First-principles data

At the r2SCAN+rVV10 level, an ordinary Si–Si bond in the vicinity of the interface of nitrided SiO₂ with (001) silicon (1.2 Å into the Si from interface 1, total charge 0, reaction: Si-Si + H2S → Si-SH + H-Si) (remark: one path at one site in one model; not checked against measurements) shows a forward activation energy of 1.79 eV, a barrier height for the reverse reaction of 0.94 eV and an energy of reaction (final minus initial state) of 0.85 eV.

According to r2SCAN, Ge dangling bond back-bonded to two Ge and one O near the Al₂O₃/Ge(001) interface (0.3 Å into the Ge from interface 2, the lower (001) face of Ge against Al2O3, total charge +1, reaction: Ge-H → bare Ge + H in a nearby bond) (remark: one path at one site in one model; a route with other bond changes is lower; a carrier stays in the bands, so the reacting atoms have another charge; not checked against measurements) has a forward activation energy of 1.78 eV and a barrier height for the reverse reaction of 0.37 eV.

According to HISS, regular In-O bond near the a-HfO₂/a-InGaZn₄O₇ interface (0.7 Å into the amorphous InGaZn4O7 from interface 2, total charge 0, reaction: among the atoms of In-O + H2O, a step that breaks Zn-O, O-Hf, Hf-O, Hf-O and O-H and forms In-O, Zn-O, Hf-O and O-H) (remark: one path at one site in one model; a more direct path may be much lower; not checked against measurements) has a forward activation energy of 0.62 eV and a barrier height for the reverse reaction of 0.43 eV.

According to HSE06, an O vacancy near the SiO₂/4H-SiC(112̄0) interface (0.0 Å into the amorphous SiO2 from interface 1, total charge 0, reaction: Si-Si + H2 → Si-H + H-Si) (remark: one path at one site in one model; may include a change elsewhere in the stack; the reactants have a lower arrangement; not checked against measurements) has a forward activation energy of 1.84 eV and an energy of reaction (final minus initial state) of -0.02 eV.

At the HSE06 level, oxygen vacancy near the a-Al₂O₃/a-In₃GaZn₂O₈ interface (1.4 Å into the amorphous Al2O3 from interface 2, total charge 0, reaction: the O vacancy + H2 → 2 H on its cations) (remark: one path at one site in one model; the reactants have a lower arrangement; not checked against measurements) shows a forward activation energy of 0.80 eV and an energy of reaction (final minus initial state) of -1.46 eV.

According to HSE06, a Ga DB (As_2O back-bonded) near Al₂O₃/GaAs(001) with Ga termination (0.8 Å into the GaAs from interface 1, the upper cation-terminated (001) face of GaAs against Al2O3, total charge 0, reaction: Ga• + H2O → Ga-OH + H) (remark: one path at one site in one model; the released atom ends up bonded, not free; an end point may not be fully relaxed; more than one step, with one saddle converged; not checked against measurements) has a forward activation energy of 0.76 eV.

According to RPBE, a silicon dangling bond backed by two Si and one Ge near the interface of SiO₂ on Si₀.₅Ge₀.₅(001) biaxially strained to Si (0.8 Å into the Si0.5Ge0.5 from interface 2, total charge 0, reaction: Si• + HF → Si-F + H) (remark: one path at one site in one model; the released atom ends up bonded, not free; not checked against measurements) has a forward activation energy of 1.08 eV, a barrier height for the reverse reaction of 1.90 eV and an energy of reaction (final minus initial state) of -0.82 eV.

At the HSE06 level, an O vacancy near the interface of Al2O3 on GaN(0001) (4.8 Å into the amorphous Al2O3 from interface 1, the Ga face, (0001), of GaN against Al2O3, total charge +1, reaction: H in the O vacancy → the vacancy + H on a nearby anion) (remark: one path at one site in one model; not checked against measurements) shows a forward activation energy of 2.03 eV, a barrier height for the reverse reaction of 1.28 eV and an energy of reaction (final minus initial state) of 0.75 eV.

According to r2SCAN+rVV10, oxygen vacancy near the a-SiO₂/a-InGaZnO₄ interface (5.5 Å into the amorphous SiO2 from interface 1, total charge 0, reaction: Si-Si + H2 → Si-H + H-Si) (remark: one path at one site in one model; may include a change elsewhere in the stack; not checked against measurements) has a forward activation energy of 2.22 eV, a barrier height for the reverse reaction of 2.66 eV and an energy of reaction (final minus initial state) of -0.44 eV.

At the r2SCAN level, V_O near the amorphous-Al₂O₃/ZnO(112̄0) interface (0.5 Å into the ZnO from interface 1, total charge +1, reaction: H in the O vacancy → the vacancy + H on a nearby anion) (remark: one path at one site in one model; not checked against measurements) shows a forward activation energy of 1.69 eV, a barrier height for the reverse reaction of 0.64 eV and an energy of reaction (final minus initial state) of 1.05 eV.

At the RPBE level, a Si dangling bond (backed by two O and one Si) near the interface of SiO2 on Si0.75Ge0.25(110) strained to Si (1.4 Å into the amorphous SiO2 from interface 1, total charge 0, reaction: Si-H + HF → Si-F + H2) (remark: one path at one site in one model; not checked against measurements) shows a forward activation energy of 1.48 eV.

At the HSE06 level, oxygen vacancy near the a-Al₂O₃/a-InGaZn₄O₇ interface (2.1 Å into the amorphous Al2O3 from interface 2, total charge +1, reaction: H in the O vacancy → the vacancy + H on a nearby anion) (remark: one path at one site in one model; the reactants have a lower arrangement; not checked against measurements) shows a forward activation energy of 1.21 eV and an energy of reaction (final minus initial state) of 0.01 eV.

At the r2SCAN+rVV10 level, a threefold-coordinated N with a dangling bond (bonded to three Ga) near the Al₂SiO₅/GaN(0001) interface (1.1 Å into the GaN from interface 2, the N face, (000-1), of GaN against Al2SiO5, total charge 0, reaction: N• + H2 → N-H + H) (remark: one path at one site in one model; the start was held apart, and is no minimum; a doubtful saddle; no saddle lies above both ends; the released atom ends up bonded, not free; not checked against measurements) shows a forward activation energy of 0.00 eV.

According to r2SCAN+rVV10, an O3≡Ge• dangling bond near the GeO₂/Ge(111) interface (5.9 Å into the amorphous GeO2 from interface 2, total charge 0, reaction: Ge• + H2 → Ge-H + H) (remark: one path at one site in one model; not checked against measurements) has a forward activation energy of 1.05 eV, a barrier height for the reverse reaction of 0.07 eV and an energy of reaction (final minus initial state) of 0.98 eV.

According to HISS, an As DB (AsGaIn back-bonded) near Al₂O₃/In₀.₅Ga₀.₅As(001) with As termination (1.4 Å into the In0.5Ga0.5As from interface 2, the lower As-terminated (001) face of In0.5Ga0.5As against Al2O3, total charge +1, reaction: As-H + H in a bond of the channel → bare As + H2) (remark: one path at one site in one model; the bonds that change differ from those named; an end point may not be fully relaxed; more than one step, with one saddle converged; the reactants have a lower arrangement; not checked against measurements) has a forward activation energy of 2.03 eV.

At the r2SCAN level, an O vacancy near the interface of monoclinic HfO2(001) on amorphous SiO2 (6.0 Å into the amorphous SiO2 from interface 1, total charge 0, reaction: Si-Si + H2O → Si-OH + H-Si) (remark: one path at one site in one model; may include a change elsewhere in the stack; not checked against measurements) shows a forward activation energy of 1.81 eV, a barrier height for the reverse reaction of 2.48 eV and an energy of reaction (final minus initial state) of -0.66 eV.